DFT results

crystal  space group  functional  remark  formation energy from the elements [eV/atom]
monoclinic GaZnAgSe3  #8  HSE06  -  -0.66
trigonal Mo4S3Se2Te3  #156  rVV10  -  -0.52
La4SeS3F4  Fmm2  PBEsol  -  -3.06
hexagonal Zn2BeSTe2  #186  SCAN  doubtful: it includes the strain energy of another functional's geometry  -0.60
CsInS2  R-3m  LDA  -  -1.01
Ta2IrCo5  Amm2  PBEsol  -  -0.33
orthorhombic NbSnGe2  #26  HSE06  -  0.00
MgIrCuAl  F-43m  rev-vdW-DF2  -  -0.46
orthorhombic InB3Sb2As2  #38  MACE-MPA-0 (machine-learned potential)  -  0.36
tetragonal W5Ta2  #139  r2SCAN-L  -  -0.06
SrMgAg5  I-4m2  HSE06  -  -0.20
tetragonal AgMgP  #129  vdW-DF2  -  -0.25